Compound, Space group, Theory, Remark, Energy of mixing from La3PAs2 and Y3PAs2 in the Immm structure [meV/atom]
Y₃La₃P₂As₄, "C2, monoclinic", r²SCAN-L, doubtful: it includes the strain energy of another functional's geometry, 24.45